Calculated properties

According to mBEEF, a neutral C interstitial in Ba2Al7Ge (space group P-4m2) (40-atom cell, from the pure elements) (remark: doubtful: it includes the strain energy of another functional's geometry) has an E_f of 0.9 eV.
At the DFT-PBEsol level, a neutral vacant oxygen site (5-fold site) in monoclinic SrAuO2 (space group #12) (24-atom cell, from the pure elements) shows an E_f of 2.5 eV.
At the rVV10 level, orthorhombic Li3Ca3Zn5Sn (space group #44) (remark: doubtful: it includes the strain energy of another functional's geometry) shows an E_form of -0.2 eV atom⁻¹.
At the DSH level, HfZrSe4I4 (space group P1) shows a calculated energy band gap of 2.4 eV.
At the DFT-r2SCAN level, monoclinic InTaO3 (space group #12) shows a V/N of 17 A^3/atom.
At the mBEEF level, Te substituting for S in RbCrS2O8 (space group P-3) (1 in 6) shows a M_tot per cell of 9 μB and a largest on-site spin moment of 2.892 μB.
According to DFT (LDA), tetragonal Zn4SSe3 (space group #115) has a calculated largest gap near EF of 1.358 eV and a calculated gap between the highest occupied and lowest unoccupied levels of 1.358 eV.
At the DFT-r2SCAN level, monoclinic BaAs3 (space group #14) shows a V/N of 29 A^3/atom.
According to DFT (LDA), monoclinic PdAu2Al6 (space group #12) has a mean density of states in a window of roughly ±0.4 eV centred on EF of 0.329 states/eV per atom.
According to DFT-PBEsol, the (110) surface of Rh2Cu5 (space group C2/c) (8.3 Å film) has a surface formation energy of 2.2 J m-2.
According to r2SCAN+rVV10, the (110) surface of RuPt2Ni2Al5 (space group P4mm) (8.5 Å film) has an E_vac − EF of 4.9 eV.
According to DFT-r2SCAN, monoclinic Sc4BBr3Cl2 (space group #12) has a unit-cell parameter a of 16.74 angstrom, a lattice constant b of 3.648 angstrom, a lattice parameter c of 7.613 angstrom, a crystallographic density Dx of 3.665 g/cc, an average nearest-neighbor distance of 2.519 angstrom and a conventional-cell β of 102.4 °.
According to DFT-r2SCAN, a chromium substitutional on indium in cubic Pd3In (space group #221) (1 in 8) has a mean density of states in a window of roughly ±0.4 eV centred on EF of 0.748 states/eV per atom, a spin polarization near the Fermi level of 10.66 % and a largest on-site spin moment of 3.446 μB.
At the DFT-HSE06 level, a tellurium substitutional on iodine in rhombohedral KICl2 (space group #166) (1 in 7) (remark: doubtful: it includes the strain energy of another functional's geometry) shows a ΔE_sub of 1.2 eV.
At the DFT (LDA) level, the monoclinic Ba4PI5(100) surface (space group #12) (10.1 Å film) shows a calculated energy band gap of 1.7 eV.
According to HISS, the tetragonal Cs2AuMnBr6(100) surface (space group #139) (3.9 Å film) has a calculated energy band gap of 1.9 eV.
At the DFT (LDA) level, an iron substitutional on phosphorus in orthorhombic Ag3PSe4 (space group #31) (1 in 4) shows a calculated gap between the highest occupied and lowest unoccupied levels of 0.000 eV.
At the DFT-PBEsol level, a sheet of TiCl3 shows a magnetic moment of 0.2 Bohr magnetons per atom.
According to r2SCAN+SOC, Pd substituting for Cu (next to 3 Cu and 3 Si) in Ca2Cu4SiGe (space group P-3m1) (1 in 16) has a mean density of states in a window of roughly ±0.4 eV centred on EF of 0.352 states/eV per atom.
According to DFT-r2SCAN, a neutral Co vacancy (next to 12 Co) in FeCo3 (space group R-3m) (36-atom cell) has a mean density of states in a window of roughly ±0.4 eV centred on EF of 0.781 states/eV per atom, a spin polarization near the Fermi level of -65.19 %, a M_tot per cell of 72.62 μB and a largest on-site spin moment of 2.865 μB.
At the DFT (LDA) level, the tetragonal HfO2(101) surface (5.8 Å film) shows a CBM depth below vacuum of 2.9 eV. In the lab, HfO2 (phase not stated) shows an electron affinity of 2.7 eV.
At the SOGGA level, a carbon substitutional on oxygen (4-fold site) in tetragonal SrTiO3 (space group #140) (1 in 24) shows a M_tot per cell of 2 μB and a largest on-site spin moment of 0.673 μB.
At the DFT-HSE06 level, a neutral vacant lead site (site 4 of 4) in monoclinic Pb4SnSe4Te (space group #8) (30-atom cell, from the pure elements) (remark: doubtful: it includes the strain energy of another functional's geometry) shows an E_f of 1.9 eV.
At the DFT-r2SCAN level, a rhenium substitutional on zirconium in tetragonal BaZrO3 (space group #140) (1 in 6) shows a unit-cell parameter a of 5.910 angstrom, a lattice parameter c of 8.358 angstrom, a mean distance between the dopant and its 6 nearest neighbours of 2.043 angstrom and a change in average atomic volume of -1.817 %.
According to DFT-r2SCAN, the (100) surface of Ba5Mg (space group C2/m) (20.5 Å film) has a mean density of states in a window of roughly ±0.2 eV centred on EF of 1.530 states/eV per atom.
At the DFT-HSE06 level, Mg6GaSn (space group P4/mmm) shows a mean density of states in a window of roughly ±0.4 eV centred on EF of 0.322 states/eV per atom.
According to DFT-PBEsol, a rhodium substitutional on tin in tetragonal SnS2 (space group #141) (1 in 8) has a unit-cell parameter a of 7.269 angstrom, a lattice parameter c of 10.29 angstrom, a mean distance between the dopant and its 6 nearest neighbours of 2.357 angstrom and a change in average atomic volume of -2.080 %.
According to HSEsol, a lead substitutional on iridium in A15 Cr3Ir (1 in 8) has a mean density of states in a window of roughly ±0.4 eV centred on EF of 0.879 states/eV per atom.
At the AM05 level, rhombohedral Ta3V3FeIr (space group #146) shows a mean density of states in a window of roughly ±0.4 eV centred on EF of 0.799 states/eV per atom.
According to DFT (LDA), a neutral Ge vacancy in CaGeO3 (space group R-3) (40-atom cell, from the pure elements) (remark: doubtful: it includes the strain energy of another functional's geometry) has an E_f of 12.0 eV.
At the DFT-HSE06 level, a neutral vacant titanium site in cubic Ti3Ge (space group #223) (32-atom cell, Ge-rich) (remark: doubtful: it includes the strain energy of another functional's geometry) shows an E_f of 0.6 eV.
At the DFT-r2SCAN level, a film, in (11-20) orientation, of TlCdInBr6 (about 10 Å thick, with I for the outermost Br) shows a CBM depth below vacuum of 4.0 eV.